Calculated properties

crystal; space group; functional; result
monoclinic silver bismuth fluoride (Ag5BiF8); C2/m; r2SCAN meta-GGA; "lowest optical-branch frequency at the BZ center (negative for an imaginary mode) -44.50 cm-1; average ε∞ 3.316; long-wavelength refractive index n∞ averaged over polarisation directions 1.821"
trigonal magnesium mercury zinc sulfide (Mg2HgZn3S6); P3m1; DFT-LDA; V/N 21.0 A^3/atom